B19 WIr [Pmma], +0.8% biaxial strain in the (001) plane
functional: PET-OMat-S (machine-learned potential)
wavenumber of the lowest-lying optical phonon at the Brillouin zone centre (negative if imaginary): 78.94 cm⁻¹

PbHgZn2S4 [R3m]
functional: MACE-MPA-0 (machine-learned potential)
wavenumber of the lowest-lying optical phonon at the Brillouin zone centre (negative if imaginary): 15.11 cm⁻¹

RbO2Cl [Cmcm, orthorhombic]
functional: r²SCAN+D4
wavenumber of the lowest-lying optical phonon at the Brillouin zone centre (negative if imaginary): 27.48 cm⁻¹
one-third of the trace of the high-frequency dielectric tensor: 2.485
orientationally averaged refractive index in the long-wavelength limit: 1.576

ZrGa2-type Al2Ti, -1% isotropic strain within the (100) plane
functional: EAM (force field)
wavenumber of the lowest-lying optical phonon at the Brillouin zone centre (negative if imaginary): 198.3 cm⁻¹

Al2Bi2BaO7 [R32, rhombohedral], -0.75% isotropic strain within the (0001) plane
functional: r²SCAN
wavenumber of the lowest-lying optical phonon at the Brillouin zone centre (negative if imaginary): 34.03 cm⁻¹

InScN2 [P3m1, trigonal], under 4 GPa
functional: GGA-PBEsol
wavenumber of the lowest-lying optical phonon at the Brillouin zone centre (negative if imaginary): 122.7 cm⁻¹
isotropic average of the lattice thermal conductivity tensor at 300 K: 54.72 W m-1 K-1
κ_lat ⊥ c at 300 K: 61.51 W m-1 K-1
c-axis κ_lat at 300 K: 41.15 W m-1 K-1
mean κ_lat of the monoisotopic crystal at T = 300 K: 54.96 W m-1 K-1

V2Ba2Se2OF2 [I4/mmm, tetragonal]
functional: GGA-PBEsol
remark: not the ground state; doubtful: it relaxed to a cell whose proportions differ from the given one's by over 8%
wavenumber of the lowest-lying optical phonon at the Brillouin zone centre (negative if imaginary): 80.38 cm⁻¹

Nb2S [P4/nmm, tetragonal], uniaxial strain ε = +2% along [110]
functional: GFN1-xTB (tight binding)
remark: doubtful: it relaxed to a cell whose proportions differ from the given one's by over 8%
wavenumber of the lowest-lying optical phonon at the Brillouin zone centre (negative if imaginary): 11.20 cm⁻¹

ScYGe2O7 [C2, monoclinic], -2.4% biaxial strain in (001), no Poisson relaxation
functional: r²SCAN
wavenumber of the lowest-lying optical phonon at the Brillouin zone centre (negative if imaginary): 52.88 cm⁻¹

BaAgGa3 [I4mm], +2.4% biaxial strain in the (001) plane, other dimensions held
functional: GGA-PBEsol
wavenumber of the lowest-lying optical phonon at the Brillouin zone centre (negative if imaginary): 62.17 cm⁻¹

AlCu2Ta [P4/mmm, tetragonal]
functional: LDA
wavenumber of the lowest-lying optical phonon at the Brillouin zone centre (negative if imaginary): 134.6 cm⁻¹

AgCaSrSb [F-43m, cubic]
functional: MACE-MPA-0 (machine-learned potential)
wavenumber of the lowest-lying optical phonon at the Brillouin zone centre (negative if imaginary): 66.39 cm⁻¹

Au2SnSb2 [R-3m]
functional: PET-OMat-S (machine-learned potential)
wavenumber of the lowest-lying optical phonon at the Brillouin zone centre (negative if imaginary): 57.95 cm⁻¹

AlGa2N2P [Imm2, orthorhombic], +0.5% isotropic strain within the (100) plane
functional: GGA-PBEsol
wavenumber of the lowest-lying optical phonon at the Brillouin zone centre (negative if imaginary): 149.4 cm⁻¹

Hg3Mg3S4Se2 [P3m1, trigonal], fixed Cd3Hg3S4Se2 cell
functional: r²SCAN
wavenumber of the lowest-lying optical phonon at the Brillouin zone centre (negative if imaginary): 20.34 cm⁻¹

AuCuCs2O4 [Amm2, orthorhombic]
functional: MACE-MPA-0+D3(BJ) (machine-learned potential)
remark: doubtful: it relaxed to a cell whose proportions differ from the given one's by over 8%
wavenumber of the lowest-lying optical phonon at the Brillouin zone centre (negative if imaginary): 46.68 cm⁻¹

Ga2ZnGeO6 [R3]
functional: GGA-PBEsol
wavenumber of the lowest-lying optical phonon at the Brillouin zone centre (negative if imaginary): 120.3 cm⁻¹
one-third of the trace of the high-frequency dielectric tensor: 4.490
orientationally averaged refractive index in the long-wavelength limit: 2.119
ne − no: -0.031

AlInZr2 [P4/mmm, tetragonal]
functional: LDA
wavenumber of the lowest-lying optical phonon at the Brillouin zone centre (negative if imaginary): 104.4 cm⁻¹

ZnNbI4 [C2/m, monoclinic], fixed NbCdI4 cell
functional: rVV10
wavenumber of the lowest-lying optical phonon at the Brillouin zone centre (negative if imaginary): 44.94 cm⁻¹

SnCdPb2S4 [R3m, rhombohedral]
functional: r²SCAN
wavenumber of the lowest-lying optical phonon at the Brillouin zone centre (negative if imaginary): 28.14 cm⁻¹

Na2Pd3Se4 [Fmmm]
functional: GGA-PBEsol
wavenumber of the lowest-lying optical phonon at the Brillouin zone centre (negative if imaginary): 16.88 cm⁻¹

K2Li4BiSb [Pmm2], -1.5% uniaxial strain along [001]
functional: HSE
wavenumber of the lowest-lying optical phonon at the Brillouin zone centre (negative if imaginary): 63.49 cm⁻¹

TaNbGe [Fmmm], -1% uniaxial strain along [001]
functional: r²SCAN
wavenumber of the lowest-lying optical phonon at the Brillouin zone centre (negative if imaginary): 70.90 cm⁻¹

LaAlCN2O2 [P3m1]
functional: GGA-PBEsol
wavenumber of the lowest-lying optical phonon at the Brillouin zone centre (negative if imaginary): -180.1 cm⁻¹
one-third of the trace of the high-frequency dielectric tensor: 4.672
orientationally averaged refractive index in the long-wavelength limit: 2.161
ne − no: 0.444